crystal	symmetry	case	theory	remark	calculated maximum gap around the Fermi energy [eV]	calculated gap between the highest occupied and lowest unoccupied levels [eV]
PtPdS4	P2_1/c	-	rVV10	-	0.276	0.276
Y2SSeH2	P-3m1	neutral V_Y center, calculated in a cell of 24 atoms	LDA	doubtful: the moment doesn't fit the electron count, so bands are partly filled on this k-mesh	1.142	0.000
Mg2Cd5Se2Te5	Cm	-	GGA-PBEsol	doubtful: it relaxed to a cell whose proportions differ from the given one's by over 8%	0.430	0.430
ordered Mg0.5Cd0.5S0.25Te0.75	C2	Se_Te center (site 2 of 2), substitution level 1/12	GW (G0W0@r2SCAN)	-	2.410	2.410